Calculated properties

W3MoGe2Si6 (C2/m, #12) by DFT (r2SCAN) => shortest Si nearest-neighbour distance 2.593 Å, maximum distance from Si to its first-shell neighbors 2.677 Å
GeSi2N4 (Pm, #6) by DFT-PBE => shortest Si nearest-neighbour distance 1.727 Å, maximum distance from Si to its first-shell neighbors 1.785 Å
Sn2Pb3Si3 (Pm) by DFT-PBE => shortest Si nearest-neighbour distance 2.370 Å, maximum distance from Si to its first-shell neighbors 2.776 Å
HfTiSi2 (P21/m, #11) by DFT-PBE => shortest Si nearest-neighbour distance 2.423 Å, maximum distance from Si to its first-shell neighbors 2.842 Å
Ir2CoNiSi4 (Pm, #6) by DFT-PBE => shortest Si nearest-neighbour distance 2.314 Å, maximum distance from Si to its first-shell neighbors 2.752 Å
Co6HfZr2Si6 (C2/m, #12) by DFT-PBE => shortest Si nearest-neighbour distance 2.235 Å, maximum distance from Si to its first-shell neighbors 2.354 Å
SnSi2O6 (C2, #5) by DFT (r2SCAN) => shortest Si nearest-neighbour distance 1.613 Å, maximum distance from Si to its first-shell neighbors 1.630 Å
Si5C3 (Cm, #8) by DFT (r2SCAN) => shortest Si nearest-neighbour distance 1.871 Å, maximum distance from Si to its first-shell neighbors 2.271 Å
Na2ZnSiO4 (Pc, #7) by DFT (r2SCAN) => shortest Si nearest-neighbour distance 1.637 Å, maximum distance from Si to its first-shell neighbors 1.644 Å
GeSiO4 (Pc, #7) by DFT (LDA) => shortest Si nearest-neighbour distance 1.620 Å, maximum distance from Si to its first-shell neighbors 1.626 Å
Sn7Si (Cm, #8) by DFT-PBEsol => shortest Si nearest-neighbour distance 2.636 Å, maximum distance from Si to its first-shell neighbors 2.681 Å
Ge2Si (C2/m) by DFT-PBEsol => shortest Si nearest-neighbour distance 2.356 Å, maximum distance from Si to its first-shell neighbors 2.415 Å